formula & space group & case & observed & functional & result \\
\hline
ordered CdS$_{0.25}$Se$_{0.25}$Te$_{0.5}$ & P3m1, #156 & - & - & DFT-PBE & density 5.285 g/cm³; mean distance to the nearest neighbour 2.709 Å; lattice constant a 4.490 Å; lattice constant c 14.68 Å; mean distance from the Cd site to its 4 nearest neighbours 2.755 Å \\
tungsten triselenide & P6/mmm, #191 & - & - & DFT-r2SCAN & density 5.430 g/cm³; mean distance to the nearest neighbour 2.463 Å; lattice constant a 9.532 Å; lattice constant c 4.906 Å; mean distance from the Se site to its 2 nearest neighbours 2.466 Å \\
MoSSe$_3$Sn & P3m1, #156 & - & - & PBE+D3(BJ) & density 6.253 g/cm³; mean distance to the nearest neighbour 2.600 Å; lattice constant a 3.450 Å; lattice constant c 12.46 Å; mean distance from the Sn site to its 6 nearest neighbours 2.698 Å \\
InAl2Bi3 & P3m1 & - & - & DFT-PBEsol & density 6.487 g/cm³; mean distance to the nearest neighbour 2.772 Å; lattice constant a 4.583 Å; lattice constant c 11.20 Å; mean distance from the Bi site to its 4 nearest neighbours 2.805 Å \\
ordered HfTa$_{0.5}$Nb$_{0.5}$C$_2$ & Cmmm, #65 & - & - & DFT-PBE & density 11.91 g/cm³; mean distance to the nearest neighbour 2.272 Å \\
yttrium orthoaluminate & R$\bar{3}$c, #167 & - & YAlO3 (perovskite, Pnma): density = 5.37 g/cm³ (single crystal) & DFT-PBEsol & density 5.417 g/cm³; mean distance to the nearest neighbour 1.956 Å; lattice constant a 5.257 Å; lattice constant c 12.60 Å; mean distance from the Y site to its 6 nearest neighbours 2.425 Å \\
C$_3$Pb$_2$Ti & P3m1, #156 & - & - & DFT-PBEsol & density 8.579 g/cm³; mean distance to the nearest neighbour 2.022 Å; lattice constant a 3.019 Å; lattice constant c 12.22 Å; mean distance from the Pb site to its first shell of neighbours 2.970 Å \\
AuLiScSn & F$\bar{4}$3m, #216 & - & - & DFT-r2SCAN & density 8.254 g/cm³; mean distance to the nearest neighbour 2.885 Å; lattice constant a 6.663 Å; mean distance from the Sc site to its 8 nearest neighbours 2.885 Å \\
SbScSeTe$_2$ & R3m, #160 & - & - & PBE+D3(BJ) & density 5.997 g/cm³; mean distance to the nearest neighbour 2.861 Å; lattice constant a 4.056 Å; lattice constant c 29.20 Å; mean distance from the Sc site to its 6 nearest neighbours 2.829 Å \\
cubic cesium lead tribromide & - & [110] axis strained uniaxially by -1% & unstrained CsPbBr3 (orthorhombic, Pnma): density = 4.86 g/cm³ & DFT-PBEsol & density 4.743 g/cm³; mean distance to the nearest neighbour 3.174 Å; shortest distance from Br to its first shell of neighbours 2.937 Å; longest distance from Br to its first shell of neighbours 2.942 Å; mean transverse strain 0.390 % \\
BaTe$_3$Zr & P6$_3$/mmc, #194 & - & - & DFT-PBE & density 5.811 g/cm³; mean distance to the nearest neighbour 3.106 Å; lattice constant a 7.793 Å; lattice constant c 6.644 Å; mean distance from the Te site to its 2 nearest neighbours 2.907 Å \\
CoRu$_7$ & Im$\bar{3}$m, #229 & - & - & DFT-PBE & density 11.43 g/cm³; mean distance to the nearest neighbour 2.625 Å; lattice constant a 6.061 Å; mean distance from the Ru site to its 8 nearest neighbours 2.625 Å \\